Simulation summary

Q: What does rev-vdW-DF2 give for diffusion of subsurface P toward the Al-terminated θ-CuAl2(001) surface (1.4 P atoms/nm², from its most stable site 2.15 to 4.3 Å deep to that on the surface) (remark: not checked against measurements; a whole plane shifted sideways, so it may depend on the slab's size; metastable, as a structure with a displaced host atom lies lower; only for the fall into a nearer minimum, so the whole way out may be far slower; the saddle leads to a state with a displaced host atom)?
A: The rate prefactor (300 °C) is 4.3e+12 s⁻¹.

Task: estimate the rev-vdW-DF2 result for inward diffusion of Cl at the Al/Sc-terminated Al3Sc(111) surface (1.1 Cl atoms/nm², from its most stable site on the surface to that 2.15 to 4.3 Å deep) (remark: not checked against measurements; the saddle leads to a state with a displaced host atom).
Answer: rate prefactor (300 °C) 7.6e+11 s⁻¹